Formula & Space group & System & Functional & Volume [Å³ per atom] \\
\hline
Ti$_6$P & P$\bar{3}$1m, #162 & - & r2SCAN meta-GGA & 17.7 \\
CuPbSb & P2$_1$3, #198 & - & HSE06 hybrid DFT & 24.3 \\
CaS$_3$ (calcium trisulfide) & Aea2, #41 & (001) biaxial strain, ε = -2.25% & GAM & 23.2 \\
LaAu$_4$ & I4/mmm, #139 & - & optB86b-vdW & 21.5 \\
Sc2InN3 & Pmmm & - & PET-OMat-S (machine-learned potential) & 12.0 \\
Hg$_3$ZnSe$_4$ & I$\bar{4}$2m, #121 & - & HSE06 hybrid DFT & 27.7 \\
Ba$_2$GaNbO$_6$ & Fm$\bar{3}$m, #225 & (111) biaxial strain, ε = +1.5% & optB88-vdW & 13.9 \\
AgCuZnSiS$_4$ & I$\bar{4}$, #82 & - & rSCAN & 19.2 \\